Computed values

Q: What does DFT (PBEsol) give for Sr2ZrSnO6 in C2/m (remark: doubtful: it includes the strain energy of another functional's geometry)?
A: The ΔHf is -2.89 eV per atom.

Task: estimate the r2SCAN meta-GGA result for ordered Cd₀.₆Zn₀.₂Hg₀.₂Se₀.₂Te₀.₈ in C222.
Answer: ΔHf -0.52 eV per atom

Q: What does DFT (PBE) give for Sc₂In₂AlBN₆ in Cm?
A: The ΔHf is -0.79 eV per atom.

Q: What does PET-OMat-S (machine-learned potential) give for TaWGe2Si2 in Amm2?
A: The ΔHf is -0.18 eV per atom.

Task: estimate the SCAN result for In2GaN3 in P3m1 (remark: doubtful: it includes the strain energy of another functional's geometry).
Answer: ΔHf -0.18 eV per atom

Q: What does DFT-LDA give for zinc germanium dinitride (ZnGeN₂) in P2₁/c (remark: doubtful: it includes the strain energy of another functional's geometry)?
A: The ΔHf is -0.40 eV per atom.

Task: estimate the DFT (PBEsol) result for a sheet of GaSe.
Answer: ΔHf -0.55 eV per atom

Task: estimate the r2SCAN meta-GGA result for SnCd₂SeTe₂ in P3̄m1.
Answer: ΔHf -0.42 eV per atom

Task: estimate the rSCAN result for Ga2AlSbAs2 in Imm2 (remark: doubtful: it includes the strain energy of another functional's geometry).
Answer: ΔHf -0.39 eV per atom

Task: estimate the DFT (PBE) result for Ti₂Al₃ in R3̄m (remark: doubtful: it includes the strain energy of another functional's geometry).
Answer: ΔHf -0.17 eV per atom

Q: What does TPSS give for Sr2ScNbO6 in P4/mmm (remark: doubtful: it includes the strain energy of another functional's geometry)?
A: The ΔHf is -3.06 eV per atom.

Task: estimate the PW91 result for Li2NbSbO6 in R3 (remark: doubtful: it includes the strain energy of another functional's geometry).
Answer: ΔHf -2.11 eV per atom

Q: What does DFT (PBE) give for Ta₂NbWO₈ in P2/m?
A: The ΔHf is -2.38 eV per atom.

Q: What does rSCAN give for PtNiGe in P6₃/mmc (remark: doubtful: it includes the strain energy of another functional's geometry)?
A: The ΔHf is -0.23 eV per atom.

Task: estimate the r2SCAN meta-GGA result for Mn3Ru3Sn2 in P4mm (remark: doubtful: it includes the strain energy of another functional's geometry).
Answer: ΔHf 0.09 eV per atom

Q: What does DFT-LDA give for Sn2PI in Pmc21 (remark: doubtful: it includes the strain energy of another functional's geometry)?
A: The ΔHf is -0.10 eV per atom.